HfZr2Ag, (110)-cut slab, ca. 9 Å thick, outermost zirconium exchanged for niobium
functional: HISS
calculated energy gap: 0.0 eV